Bi1 F6 Tl1 in R-3, No. 148
functional: DFT-r2SCAN
calculated energy band gap: 3.0 eV